Computed values

[LAK on r2SCAN geometries] In-Ga-Zn oxide (amorphous, 1:1:2 metal atomic ratio), O atom (bonded to 1 Ga and 2 Zn at 1.82 to 2.03 Å), defect-free, quenched sample 3 (remark: such values missed their lab check; a learned potential made the glass): ¹⁷O C_Q = 4.76 MHz